Compound & Symmetry & Method & Shear modulus [GPa] & Young's modulus [GPa] & observed \\
\hline
BNiPd & Pmn2$_{1}$ & r2SCAN & 36 & 102 & - \\
cubic barium ruthenium trioxide & - & r2SCAN & 100 & 252 & - \\
CoS$_{2}$Se$_{6}$Ti$_{3}$ & C2/m & r2SCAN+rVV10 & 20 & 51 & - \\
La$_{4}$N$_{7}$NiTi$_{2}$ & P4$_{2}$/mmc & PBEsol & 61 & 160 & - \\
Se$_{2}$Te & Ama2 & r2SCAN+rVV10 & 5 & 12 & - \\
Fe$_{12}$O$_{20}$Th & F23 & r2SCAN+U & 27 & 71 & - \\
rhombohedral holmium oxide fluoride & - & r2SCAN+rVV10 & 76 & 198 & - \\
BaFMgSb & P4/nmm & r2SCAN & 25 & 64 & - \\
Ba3SrTa2Mo2O12 & Pn-3m & r2SCAN & 98 & 247 & - \\
ThCr2GeC & Cmcm & PBEsol & 75 & 193 & - \\
HgMnTe & P4/nmm & r2SCAN+rVV10 & 9 & 24 & - \\
AgF$_{6}$Ti & P4/m & r2SCAN+rVV10 & 14 & 38 & - \\
CoB (cobalt monoboride) & R$\bar{3}$m & r2SCAN & 100 & 262 & - \\
B$_{6}$CoMn$_{22}$ & C2 & r2SCAN & 106 & 246 & - \\
MgNi$_{2}$O$_{4}$ & Imma & r2SCAN+U & 93 & 232 & - \\
FePO$_{4}$ (ferric orthophosphate) & P$\bar{1}$ & r2SCAN+U & 31 & 73 & - \\
YSc3O6 & P21/m & r2SCAN & 91 & 235 & - \\
CaCu$_{2}$O$_{3}$ & Pmmn & r2SCAN+U & 34 & 86 & - \\
Br$_{3}$Cl$_{6}$Cu$_{2}$Rb$_{3}$ & R$\bar{3}$c & r2SCAN & 6 & 15 & - \\
CaLaMnNbO$_{6}$ & P2$_{1}$ & r2SCAN+U & 65 & 170 & - \\
ramsdellite titanium(IV) oxide & - & r2SCAN & 60 & 147 & TiO2 (phase not stated): shear modulus = 113 GPa (polycrystal, 298 K), Young's modulus = 289.4 GPa (single crystal) \\
KS$_{2}$Y & I4$_{1}$/amd & r2SCAN & 30 & 75 & - \\
B$_{4}$ClIO$_{8}$Pr$_{2}$ & P1 & r2SCAN+rVV10 & 29 & 71 & - \\
As$_{2}$Te$_{3}$ (diarsenic tritelluride) & P6$_{3}$ & r2SCAN+D4 & 7 & 18 & - \\
La$_{2}$Mo$_{2}$O$_{7}$ & I4$_{1}$/a & r2SCAN+U & 80 & 210 & - \\
CoK$_{3}$O$_{17}$Si$_{2}$Ta$_{4}$ & C2/m & r2SCAN & 145 & 358 & - \\
Co$_{2}$FeNZr$_{3}$ & Fd$\bar{3}$m & r2SCAN & 97 & 244 & - \\
DyFe₄Si₂ & Pnnm & r2SCAN & 77 & 194 & - \\
Al$_{2}$CoFe & P4/mmm & PBEsol & 114 & 287 & - \\
C$_{4}$NbTa$_{5}$ & C2/m & r2SCAN & 151 & 382 & - \\
Ti3OsIr & I4mm & PBEsol & 107 & 275 & - \\
N$_{6}$Nb$_{3}$V$_{2}$ & P6$_{3}$/mcm & PBEsol & 178 & 439 & - \\